We ran PBEsol on cubic perovskite Cl3CsMg (at a pressure of 4 GPa) and found that its lowest Γ-point phonon frequency excluding acoustic modes (imaginary reported as negative) is 95.15 1/cm, its one-third of the trace of the high-frequency dielectric tensor is 3.243, its orientationally averaged refractive index in the long-wavelength limit is 1.801 and its refractive index difference n_e − n_o is 0.000. When AuKSe2 [P4/mbm] ((100) in-plane biaxial strain of -2%) is calculated with PET-MAD-S 1.6 (machine-learned potential), the lowest Γ-point phonon frequency excluding acoustic modes (imaginary reported as negative) is 23.57 1/cm. When Ni5V [P-62m] is calculated with HSE06, the lowest Γ-point phonon frequency excluding acoustic modes (imaginary reported as negative) is 141.2 1/cm. When MgZrF6 [R-3] is calculated with PET-MAD-S 1.6 (machine-learned potential), the lowest Γ-point phonon frequency excluding acoustic modes (imaginary reported as negative) is 79.12 1/cm. We ran PBEsol on CaCo2Si2 [I4/mmm] ([110] axis strained by +3%, remaining dimensions unchanged) and found that its lowest Γ-point phonon frequency excluding acoustic modes (imaginary reported as negative) is 194.4 1/cm. We ran HSE06 on AgCd2Nb [P4/mmm] and found that its lowest Γ-point phonon frequency excluding acoustic modes (imaginary reported as negative) is 83.01 1/cm. We ran PET-OMat-S (machine-learned potential) on HfO4Sr2 [Pbam] ((001) in-plane biaxial strain of -1.5%) and found that its lowest Γ-point phonon frequency excluding acoustic modes (imaginary reported as negative) is 51.19 1/cm. When BaPtSe [P6_3/mmc] is calculated with PBEsol, the lowest Γ-point phonon frequency excluding acoustic modes (imaginary reported as negative) is 49.24 1/cm. When AgInO8Te2 [C2/m] ((001) in-plane biaxial strain of +1.5%) is calculated with r²SCAN, the lowest Γ-point phonon frequency excluding acoustic modes (imaginary reported as negative) is 52.04 1/cm. We ran r2SCAN+D3(BJ) on AlF4Ga3Se4 [P3m1] and found that its lowest Γ-point phonon frequency excluding acoustic modes (imaginary reported as negative) is 59.39 1/cm, its one-third of the trace of the high-frequency dielectric tensor is 4.218, its orientationally averaged refractive index in the long-wavelength limit is 2.054 and its refractive index difference n_e − n_o is -0.537. When InGaAl4Sb6 [P3m1] is calculated with r²SCAN, the lowest Γ-point phonon frequency excluding acoustic modes (imaginary reported as negative) is 28.45 1/cm, the mean phonon thermal conductivity κ_ph at a temperature of 300 K is 18.88 W/(m·K), the in-plane (⊥ c) lattice thermal conductivity at 300 K is 22.90 W/(m·K) and the mean κ_lat of the monoisotopic crystal at T = 300 K is 19.24 W/(m·K). We ran HSE06 on Mo2W [Fd-3m] and found that its lowest Γ-point phonon frequency excluding acoustic modes (imaginary reported as negative) is -30.31 1/cm. When Ba2P [Fm-3m] is calculated with HISS+SOC, the lowest Γ-point phonon frequency excluding acoustic modes (imaginary reported as negative) is 80.31 1/cm. We ran r²SCAN on Co2NbSi2 [I4/mmm] ((100) in-plane biaxial strain of +2.4%) and found that its lowest Γ-point phonon frequency excluding acoustic modes (imaginary reported as negative) is 137.8 1/cm. When Cu2SSc2Te3 [C2] is calculated with PBEsol, the lowest Γ-point phonon frequency excluding acoustic modes (imaginary reported as negative) is 68.07 1/cm. When Bi3AsTe6 [R3m] is calculated with rVV10, the lowest Γ-point phonon frequency excluding acoustic modes (imaginary reported as negative) is 15.42 1/cm. We ran SG4 on BaMg2Cu2 [I4/mmm] and found that its lowest Γ-point phonon frequency excluding acoustic modes (imaginary reported as negative) is 97.02 1/cm. We ran rVV10 on ZrSe3 [P21/m] (-1% uniaxial strain along [010]) and found that its lowest Γ-point phonon frequency excluding acoustic modes (imaginary reported as negative) is 42.46 1/cm. When CaSnO2 [Pmmn] is calculated with SevenNet-0 (machine-learned potential), the lowest Γ-point phonon frequency excluding acoustic modes (imaginary reported as negative) is 34.70 1/cm. When α-cristobalite O2Si [P4_12_12] is calculated with PBEsol, the lowest Γ-point phonon frequency excluding acoustic modes (imaginary reported as negative) is 36.96 1/cm. We ran Stillinger-Weber (force field) on Zn2CdHgS3Se [Pm] (+2.4% biaxial strain in the (001) plane) and found that its lowest Γ-point phonon frequency excluding acoustic modes (imaginary reported as negative) is 65.60 1/cm. We ran EAM (force field) on Al3Cu2Mo [P4/mmm] (remark: doubtful: it relaxed to a cell whose proportions differ from the given one's by over 8%) and found that its lowest Γ-point phonon frequency excluding acoustic modes (imaginary reported as negative) is 69.34 1/cm. We ran PET-OMat-S (machine-learned potential) on AsCdSbSr2 [Cmc2_1] ((010) in-plane biaxial strain of +0.5%) and found that its lowest Γ-point phonon frequency excluding acoustic modes (imaginary reported as negative) is 49.27 1/cm. When N3TaTi2 [R32] is calculated with PET-OMat-S (machine-learned potential), the lowest Γ-point phonon frequency excluding acoustic modes (imaginary reported as negative) is 228.4 1/cm.